First-principles data

formula  symmetry  method  absorption of a small sphere in water (400 to 700 nm) [μm²/μm³]  absorption of a small sphere in water (700 to 1350 nm) [μm²/μm³]
NbNi2B4  Immm  r2SCAN meta-GGA  14  4.5
Ti2CuZn5  I4/mmm  r2SCAN meta-GGA  14  6.9
Ag6InBi  P-6m2  r2SCAN meta-GGA  18  2.7
TiW3P4  Pm  r2SCAN meta-GGA  13  4.2